DFT results

Ta3W2Mo4 (P-3m1) by r2SCAN+SOC -> density of states within about 0.4 eV of the Fermi energy 0.472 states/eV per atom
Ca₂AgSi₃ (Fmmm, no. 69), Pd_{Ag} center, 1 out of 4 by PBEsol -> substitution energy -1.3 eV
TiMo₂Si₂C₅ (P3m1, no. 156), In_{Si} center (site 1 of 2), 1 out of 8 by r2SCAN+D3(BJ)-ATM -> density of states within about 0.4 eV of the Fermi energy 0.446 states/eV per atom
Ti₇Al (Fm-3m, no. 225), v_{Ti}[0] center (next to 12 Ti), cell size N_atoms = 32 by WC -> density of states within about 0.4 eV of the Fermi energy 1.474 states/eV per atom
Y₃Au₂Al (P4/mmm, no. 123), Bᵢ[0] center, cell size N_atoms = 24 by HSE06 -> density of states within about 0.4 eV of the Fermi energy 0.446 states/eV per atom
Ca₄Au₅In (P4/mmm, no. 123), (110) slab, 5.0 Å thick film by r2SCAN+SOC (remark: doubtful) -> density of states within about 0.2 eV of the Fermi energy 0.527 states/eV per atom
Nb6Mo5Pt (Immm) by PET-OMat-S (machine-learned potential) -> bulk modulus 213 GPa
Cd₄Pt₄Si₃Ge (Pm, no. 6) by r²SCAN -> density of states within about 0.4 eV of the Fermi energy 0.296 states/eV per atom, excess enthalpy over a mechanical mixture of Pnma CdPtSi and Pnma CdPtGe -0.427 meV/atom
LiTl₂FeF₆ (Fm-3m, no. 225), Fᵢ[0] center, cell size N_atoms = 30 by HSE06 -> calculated largest energy gap near the Fermi level 1.244 eV, calculated gap between the highest occupied and lowest unoccupied levels 1.244 eV, cell spin magnetic moment 16 μB, max. atomic spin moment m_s 4.245 μB
ZrAuIn (P6₃mc, no. 186), (11-20) slab, 9.1 Å thick film by r²SCAN -> surface formation energy 1.6 J/m²
orthorhombic platinum silicide (Pnma, no. 62), Ga_{Si} center, 25% Ga substitution by LAK -> density of states within about 0.4 eV of the Fermi energy 0.213 states/eV per atom
YMn2GeSi (I4mm), (100) surface, 3.9 Å film by HSE06 -> magnetic moment 1.6 μB per atom
KLaYMnO₅ (Imm2, no. 44) by r²SCAN -> avg. distance from La to its 7 NNs 2.450 angstrom
Ta₂Pd₉Ga (P4/mmm, no. 123), v_{Ta}[0] center, 24-atom simulation cell, with respect to the elemental phases by PBEsol -> ΔE_f 2.0 eV
TaNb₃O₈F₄ (Pmm2, no. 25) by r²SCAN -> excess enthalpy over a mechanical mixture of Imma TaO₂F and Imma NbO₂F -0.747 meV/atom
Ru3CuAl6 (C2), Mn substituting for Cu, 1 in 4 by r²SCAN -> density of states within about 0.4 eV of the Fermi energy 0.325 states/eV per atom
bismuth selenide (P2₁/m, no. 11) by PET-OMat-S (machine-learned potential) -> E_f -0.4 eV atom⁻¹; vs experimental value: Bi2Se3 (R-3m): formation enthalpy -139.95 kJ/mol
SrCa₂Zn₅Ga₄ (C2, no. 5) by r²SCAN -> density of states within about 0.4 eV of the Fermi energy 0.334 states/eV per atom, Voigt–Reuss–Hill shear modulus 36.93 GPa, E_VRH 91.94 GPa, ω_max(Γ) of the simulation cell 212.2 cm-1, excess enthalpy over a mechanical mixture of R-3m SrCa₂Zn₉ and R-3m SrCa₂Ga₉ -47.04 meV/atom, Poisson's ratio (Voigt–Reuss–Hill average) 0.245
Mg₅TiIr₆, slab cut parallel to the (001) plane, film thickness ~13 Å, {110}-oriented with respect to the parent cubic axes, Zn in place of the outermost Mg by HSE06 -> electron work function 4.3 eV
InAl8 (I4/mmm), (001) surface, 8.0 Å film by LDA -> electron work function 4.4 eV
In₄Al₂P₅As (Cm, no. 8) by HSE06 -> calculated largest energy gap near the Fermi level 1.934 eV, calculated gap between the highest occupied and lowest unoccupied levels 1.934 eV
Mg₂Sn₃GeO₆ (Cm, no. 8) by r²SCAN -> avg. distance from Sn to its 4 NNs 2.187 angstrom, avg. distance from Ge to its 4 NNs 2.054 angstrom
HC2N3 (Cmc21), (110) surface, 3.9 Å film by r2SCAN+D3(BJ)-ATM -> surface formation energy 0.4 J/m²
Sn₄S₆SeTe (Cm, no. 8) by HSE06 -> unit-cell parameter a 12.88 angstrom, unit cell dimension b 7.670 angstrom, c 7.449 angstrom